DFT results

- perovskite potassium nickel trifluoride (space group Pm-3m), neutral vacant Ni site (Vac<sub>Ni</sub>), 40-atom supercell, elemental reference states: revPBE (remark: doubtful: it includes the strain energy of another functional's geometry) formation enthalpy 2.08 eV
- magnesium metagermanate ilmenite, neutral vacant O site (Vac<sub>O</sub>), 40-atom supercell, elemental reference states: MACE-MPA-0 (machine-learned potential) formation enthalpy 5.15 eV
- Au<sub>4</sub>In<sub>7</sub>Sb (space group Amm2), neutral Au-on-In antisite defect (Au<sub>In</sub>) (site 3 of 5), 24-atom supercell, elemental reference states: GGA-PBEsol formation enthalpy 0.37 eV
- CuZnO<sub>2</sub> (space group P3m1), neutral vacant Zn site (Vac<sub>Zn</sub>), 36-atom supercell, elemental reference states: GGA-PBEsol formation enthalpy 4.17 eV
- alpha-Sn (space group Fd-3m), neutral Sn vacancy, 32-atom cell, from the pure elements: r2SCAN+D3(BJ)-ATM formation enthalpy 2.32 eV [observed: Sn (I41/amd): vacancy formation energy 0.5 eV (average of experimental values)]
- rutile hafnium oxide, neutral vacant Hf site (Vac<sub>Hf</sub>), supercell of 24 atoms, under oxygen-rich conditions: LDA formation enthalpy 6.75 eV
- Ag<sub>3</sub>Sb (space group Pmmn), neutral vacant Sb site (Vac<sub>Sb</sub>), supercell of 32 atoms, under silver-rich conditions: PET-OMat-S (machine-learned potential) formation enthalpy 0.74 eV
- HZO (HfZrO<sub>4</sub>) (space group Cmmm), neutral vacant Hf site (Vac<sub>Hf</sub>), 24-atom supercell, elemental reference states: GGA-PBE (remark: doubtful) formation enthalpy 16.92 eV